Simulation summary

1. CHF3 on an otherwise clean Rh(111) surface, coverage 1.01 per nm², intact: r²SCAN+rVV10 nearest nonbonded approach of adsorbate F to surface Rh 2.98 angstrom, largest change in C-F bond length on adsorption -0.007 angstrom, largest change in C-H bond length on adsorption 0.004 angstrom